Simulation summary

Task: estimate the r2SCAN+rVV10 result for monoclinic YNpCl6 (C2).
Answer: electron effective mass m* 23.00 m_e

Q: What does r2SCAN+U give for rhombohedral SrNi2TeO6 (R3)?
A: The electron effective mass m* is 0.40 m_e.

Task: estimate the r²SCAN result for Li2Ba2CeS5 (C2/m).
Answer: electron effective mass m* 23.00 m_e

Task: estimate the r2SCAN+rVV10 result for orthorhombic Ag3SbCl8 (C222).
Answer: electron effective mass m* 2.40 m_e